First-principles data

(111) lithium fluoride surface (#225), 16.1 Å slab with stepped termination, surface cell a = 5.64 Å, b = 5.64 Å, γ = 60°, one of its two surfaces, Li site at depth 2.04 Å from the outermost atom | r²SCAN (remark: a lower structure may be missing; may depend on the slab's thickness) | Bader charge 0.91 e | shortest Li-F distance 1.908 Å